First-principles data

elementary step SiH4* + F* → SiH3* + HF* on Mo(110) / RPBE//rev-vdW-DF2 (remark: not checked against measurements) / reaction energy with each species adsorbed separately: 1.10 eV
Si-CH3-terminated amorphous SiO2 (4.1 groups per nm²), reaction RuO4 → RuO4* (with its Ru=O added across a bond of the surface's Si, which opens), surface cell area 1.45 nm² / rev-vdW-DF2//r2SCAN+rVV10 (remark: not checked against measurements; may include the release of crowding strain; one patch of a glass that a learned potential made; the slab may have a lower form) / ΔE_r for forming the adsorbed products from the non-interacting reactants: 0.52 eV
elementary step CH3C(O)NCH* + O* → CH3C(O)NC* + OH* on Ru(0001) / optB88-vdW//rev-vdW-DF2 (remark: not checked against measurements) / reaction energy with each species adsorbed separately: 0.44 eV
WOCl4* + AlH3* → AlH3Cl* + WOCl3* on W(110) / optB88-vdW//rev-vdW-DF2 (remark: this method puts whole depositions too far uphill) / reaction energy with each species adsorbed separately: -1.24 eV
bare (100) face of TiN, reaction Mo(NtBu)2(NMe2)2 → Mo(NtBu)2(NMe2)* + NMe2* (Mo(NtBu)2(NMe2)2 = bis(tert-butylimido)bis(dimethylamido)molybdenum) at a full inhibitor layer of pyridine (bound by pyridine → C5H4N* + ½ H2; 4.5 per nm²), less one molecule per cell,, surface cell area 1.78 nm² / r2SCAN+rVV10 (remark: not checked against measurements; a product has no bond to the surface, and might desorb) / ΔE_r for forming the adsorbed products from the non-interacting reactants: 0.32 eV
hydroxylated m-HfO2(-111) with 2.3 terminal and 2.3 bridging OH groups per nm², reaction O-H* + Hf(MeCp)2Me(OMe) → O-Hf(MeCp)2(OMe)* + CH4 (first ligand exchange), 1.31 nm² supercell / r2SCAN+rVV10 (remark: not checked against measurements; other bonds change too) / E(separated products) − E(separated reactants): -2.72 eV / pre-desorption reaction energy, from separated reactants to adsorbed products: -3.09 eV / desorption energy of the volatile product: 0.37 eV
the reaction Ni(dmap)* → Ni(CH3N(CH2)CH2CH(CH3)O)* + H* on Ni-terminated δ-Ni2Si(100) (axes b < a < c), dmap: 1-dimethylamino-2-propoxide / r2SCAN+rVV10//rev-vdW-DF2 (remark: this method puts whole depositions too far uphill) / reaction energy with each species adsorbed separately: 0.47 eV
*MoO(OH)Cl2 + *H → *MoOCl2 + *H2O on MoSi2(10-11) (hexagonal, Si-terminated) / optB88-vdW//rev-vdW-DF2 (remark: this method puts whole depositions too far uphill) / reaction energy with each species adsorbed separately: 0.36 eV
Al(CH3)ClI(ads) → Al(CH3)I(ads) + Cl(ads) on Al-terminated Al3Ta(110) / r2SCAN+rVV10//rev-vdW-DF2 (remark: this method puts whole depositions too far uphill) / reaction energy with each species adsorbed separately: 0.49 eV
bare copper(111), reaction Hf(MeCp)2Me(OMe) → Hf(MeCp)2(OMe)* + Me* (Hf(MeCp)2Me(OMe) = methoxo(methyl)bis(methylcyclopentadienyl)hafnium) at a full inhibitor layer of butylphosphonic acid (bound by BuPO3H2 → PC4H10O3* + ½ H2; 5.4 per nm²), surface cell area 1.48 nm² / r2SCAN+rVV10 (remark: not checked against measurements; a product has no bond to the surface, and might desorb; a surface atom is drawn up, over an unknown barrier; the inhibitors move aside, over an unknown barrier) / ΔE_r for forming the adsorbed products from the non-interacting reactants: 2.37 eV
mono-H-terminated Si(100)-(2×1) (one H bonded to each dimer atom), etch step (*Si)2(*SiH)SiF + F(g) → (*Si)2SiF2 + *SiH• (F• breaking the Si-Si dimer bond), 1.18 nm² supercell / HSE06-D3(BJ)//r2SCAN+rVV10 (remark: not checked against measurements) / reaction energy relative to the separated reactants: -3.83 eV
hydroxylated m-ZrO2(-111) surface (4.5 bridging OH/nm²), reaction O-H* + RuCp2 → O-Ru(C5H5)* + CpH (RuCp2 = bis(cyclopentadienyl)ruthenium), surface cell area 1.33 nm² / optB88-vdW//r2SCAN+rVV10 (remark: not checked against measurements) / ΔE_r for forming the adsorbed products from the non-interacting reactants: 0.24 eV / E(separated products) − E(separated reactants): 1.77 eV / ΔE_rxn (separated reactants → separated products, surface annealed): 0.72 eV / ΔE_des (gaseous product): 1.53 eV
formation of Mo(NH)Br4* and H* from Mo(NH2)Br4* on the Mo/N-terminated β-Mo2N(001) slab / optB88-vdW//rev-vdW-DF2 (remark: this method puts whole depositions too far uphill) / reaction energy with each species adsorbed separately: 0.06 eV
NH2/NH-terminated amorphous Si3N4 (4.3 NH2/nm², 4.3 NH/nm²), reaction N-H* + HfCp(NMe2)3 → N-Hf(C5H5)(NMe2)2* + HNMe2 (HfCp(NMe2)3 = (cyclopentadienyl)tris(dimethylamido)hafnium) at a full inhibitor layer of acetic acid (bound by AcOH + NH2* → C2H3O2* + NH3; 4.3 per nm²), surface cell area 1.16 nm² / ωB97M-V//r2SCAN+rVV10 (remark: not checked against measurements; its edge-sharing tetrahedra may be unusually reactive; one patch of a glass that a learned potential made; the slab has a lower form) / E(separated products) − E(separated reactants): 0.04 eV
the reaction CCHC* → CHC* + C* on Ir(111) / RPBE//rev-vdW-DF2 (remark: not checked against measurements) / reaction energy with each species adsorbed separately: 0.14 eV
CH2C* -> CHC* + H* on PtSi(011) with Si termination, in the b < a < c setting / RPBE//rev-vdW-DF2 (remark: not checked against measurements; the surface itself rearranges) / reaction energy with each species adsorbed separately: -0.20 eV
COH* → OH* + C* on the Si/Ti-terminated C54-TiSi2(131) surface (a < b < c) / optB88-vdW//rev-vdW-DF2 (remark: not checked against measurements; the surface itself rearranges) / reaction energy with each species adsorbed separately: -1.44 eV
Al(CH3)Cl2(ads) → Al(CH3)Cl(ads) + Cl(ads) on Al-terminated Al3Ti(110) / optB88-vdW//rev-vdW-DF2 (remark: this method puts whole depositions too far uphill) / reaction energy with each species adsorbed separately: 0.23 eV
the reaction Ta(CH3)3(NH3)Cl2* → Ta(CH3)3Cl2* + NH3* on N-terminated ε-TaN(10-11) / rev-vdW-DF2 (remark: this method puts whole depositions too far uphill) / reaction energy with each species adsorbed separately: -1.02 eV
H loss from cyclo[C(CHCH2)CHCHCHCH]* to the surface, giving cyclo[C(CCH2)CHCHCHCH]* + H*, on Al/Ir-terminated IrAl(110) / rev-vdW-DF2 (remark: not checked against measurements) / reaction energy with each species adsorbed separately: 0.42 eV
formation of CH2CH* and H* from C2H4* on the Al/Sc-terminated Al3Sc(111) slab with N preadsorbed at an areal density of 13.8 nm⁻², supercell area of 1.16 nm² / optB88-vdW//rev-vdW-DF2 (remark: not checked against measurements; the surface itself rearranges; the layer rearranges into a lower form than its reference; the layer rearranges into a higher form than its reference, and a lower one may exist; the layer has a lower arrangement that the search missed; the layer is metastable) / reaction energy with each species adsorbed separately: -0.34 eV
SiHOC(CH3)(CHC(CH3)(O))* → acac* + SiH* on the Si-terminated IrSi(011) surface (b < a < c), acac: acetylacetonate / r2SCAN+rVV10//rev-vdW-DF2 (remark: not checked against measurements) / reaction energy with each species adsorbed separately: 0.78 eV
elementary step CNC(CH3)NC* + O* → CNC(CH2)NC* + OH* on Rh(111) / r2SCAN+rVV10//rev-vdW-DF2 (remark: not checked against measurements; the slab's lower magnetic state isn't used) / reaction energy with each species adsorbed separately: 1.05 eV
amorphous SiC:H with a hydrogen content of 42 at.% (simulation cell Si40C44H60), reaction Si-C + H2 → Si-H + H-C of one molecule with one Si-C bond, at one 1.97 Å bond picked for a low transition state, with the attacked Si bonded to 3 C and 1 Si, and the leaving C to 2 H and 2 Si at angles of 103°, 110° and 130° to the bond / r2SCAN on r2SCAN+rVV10 geometries (remark: the same calculation in r2SCAN+rVV10 missed its lab check on reaction energies; the glass is a bond-switching model) / energy of reaction from the separated gas molecule and glass, negative when energetically favored: -0.25 eV